DFT results

Task: estimate the HSE06 result for the V_Sn defect in α-SnO.
Answer: total spin moment for q = -2 0 μ_B

Q: What does HSE06 give for S on O's site next to interstitial K in alpha-quartz SiO2 in P3221 (remark: S_O–K_i(+1) is lower with its parts further apart)?
A: The total spin moment for q = +1 is 0 μ_B.

Task: estimate the HSE06 result for Ge on Ga's site next to Mn on Ga's site in wurtzite GaN in P63mc.
Answer: total spin moment for q = +2 3 μ_B, total spin moment for q = +1 4 μ_B and total spin moment for q = 0 5 μ_B

Task: estimate the HSE06 result for C on Al's site next to interstitial H in α-Al2O3 in R-3c.
Answer: total spin moment for q = 0 0 μ_B

Q: What does HSE06 give for Ga on Ge's site in rutile GeO2 in P42/mnm?
A: The total spin moment for q = 0 is 1 μ_B and the total spin moment for q = -1 is 0 μ_B.

Q: What does HSE06 give for the P_Se defect in 2H-WSe₂?
A: The total spin moment for q = 0 is 1 μ_B and the total spin moment for q = -1 is 0 μ_B.

Task: estimate the HSE06 result for Zn_Ga–Sn_Ga in InGaZnO₄ in P2/m, No. 10 (an ordered alloy).
Answer: total spin moment for q = +1 1 μ_B and total spin moment for q = 0 0 μ_B

Task: estimate the HSE06 result for Zn_Si–In_Si in diamond cubic Si.
Answer: total spin moment for q = 0 1 μ_B and total spin moment for q = -1 0 μ_B

Q: What does HSE06 give for Sc on Ce's site in ceria (CeO2) in Fm-3m (remark: the host may rearrange around Sc_Ce(+2))?
A: The total spin moment for q = +2 is 3 μ_B.

Task: estimate the HSE06 result for F_O–Ba_Hf in monoclinic HfO₂ in P2₁/c, No. 14 (remark: the host may rearrange around Ba_Hf–F_O(+2); a lower state of Ba_Hf–F_O(+2) may be missing).
Answer: total spin moment for q = +2 1 μ_B

Q: What does HSE06 give for Ca on Ga's site next to a vacancy of Ga in β-Ga2O3 in C2/m (remark: Ca_Ga–v_Ga(-3) may not be converged; Ca_Ga–v_Ga can rearrange into a lower defect)?
A: The total spin moment for q = -3 is 1 μ_B.

Q: What does HSE06 give for N on O's site next to Sb on Sn's site in rutile SnO2 in P42/mnm?
A: The total spin moment for q = +1 is 1 μ_B and the total spin moment for q = 0 is 0 μ_B.

Q: What does HSE06 give for C on Si's site next to a vacancy of Si in zinc-blende SiGe in F-43m (an ordered alloy) (remark: C_Si–v_Si(0) can rearrange into a lower defect; C_Si–v_Si can rearrange into a lower defect; another spin is within 0.1 eV)?
A: The total spin moment for q = 0 is 0 μ_B.

Task: estimate the HSE06 result for N_P–Cd_In in ZB InP.
Answer: total spin moment for q = -1 0 μ_B

Task: estimate the HSE06 result for Se_S–F_S in 2H-MoS₂ in P6₃/mmc, No. 194 (remark: F_S–Se_S(-1) has its parts in two layers).
Answer: total spin moment for q = -1 0 μ_B

Q: What does HSE06 give for the W_Hf defect in HfZrO₄ in Pc, No. 7 (an ordered alloy) (remark: some electrons of W_Hf(-6) may be the host's own; W_Hf(-6) may not be converged; the host may rearrange around W_Hf(-6))?
A: The total spin moment for q = -6 is 0 μ_B.

Task: estimate the HSE06 result for a vacancy of Si next to interstitial O in 4H-SiC in P63mc (remark: v_Si–O_i can rearrange into a lower defect).
Answer: total spin moment for q = +1 1 μ_B and total spin moment for q = -1 1 μ_B

Q: What does HSE06 give for Sc_Zr–Ge_Zr in monoclinic ZrO₂ (remark: the host may rearrange around Ge_Zr–Sc_Zr(+1))?
A: The total spin moment for q = +1 is 2 μ_B.

Task: estimate the HSE06 result for N_O–Al_Sc in cubic Sc₂O₃ in Ia3̄, No. 206.
Answer: total spin moment for q = +4 1 μ_B, total spin moment for q = +2 1 μ_B, total spin moment for q = 0 1 μ_B and total spin moment for q = -1 0 μ_B

Task: estimate the HSE06 result for In_Zn–Al_Zn in wurtzite ZnO in P6₃mc, No. 186.
Answer: total spin moment for q = +2 0 μ_B

Q: What does HSE06 give for Oᵢ–Hᵢ in beta-Si₃N₄ in P6₃/m, No. 176?
A: The total spin moment for q = +1 is 0 μ_B and the total spin moment for q = -3 is 0 μ_B.

Q: What does HSE06 give for Cl on S's site next to a vacancy of Zn in zinc-blende ZnS in F-43m?
A: The total spin moment for q = -1 is 0 μ_B.

Q: What does HSE06 give for N_O–La_Zr in ZrSiO₄ in I4₁/amd, No. 141?
A: The total spin moment for q = +1 is 1 μ_B, the total spin moment for q = -1 is 1 μ_B and the total spin moment for q = -2 is 0 μ_B.

Q: What does HSE06 give for V_Ga–Be_Ga in zinc-blende GaAs (remark: Be_Ga–v_Ga(0) can rearrange into a lower defect; the host may rearrange around Be_Ga–v_Ga(0); Be_Ga–v_Ga can rearrange into a lower defect; another spin is within 0.1 eV)?
A: The total spin moment for q = 0 is 0 μ_B.

Q: What does HSE06 give for V_C–Mg_C in diamond (C) (remark: Mg_C–v_C(-4) may not be converged)?
A: The total spin moment for q = -4 is 0 μ_B.

Q: What does HSE06 give for Si_B–C_B in zinc-blende BN?
A: The total spin moment for q = +2 is 0 μ_B and the total spin moment for q = 0 is 0 μ_B.

Task: estimate the HSE06 result for N_O–Ca_La in rhombohedral LaAlO₃.
Answer: total spin moment for q = +4 0 μ_B, total spin moment for q = +3 1 μ_B, total spin moment for q = +2 0 μ_B, total spin moment for q = -1 1 μ_B and total spin moment for q = -2 0 μ_B

Task: estimate the HSE06 result for Y_Al–O_N in wurtzite AlN.
Answer: total spin moment for q = +1 0 μ_B and total spin moment for q = -1 0 μ_B

Q: What does HSE06 give for V_Ga–O_P in cubic GaP?
A: The total spin moment for q = 0 is 2 μ_B, the total spin moment for q = -1 is 1 μ_B and the total spin moment for q = -2 is 0 μ_B.

Task: estimate the HSE06 result for Al on Zn's site next to In on Zn's site in zinc-blende ZnSe in F-43m.
Answer: total spin moment for q = +2 0 μ_B and total spin moment for q = 0 0 μ_B

Task: estimate the HSE06 result for Ga_In–Al_In in c-In₂O₃.
Answer: total spin moment for q = +1 1 μ_B and total spin moment for q = 0 0 μ_B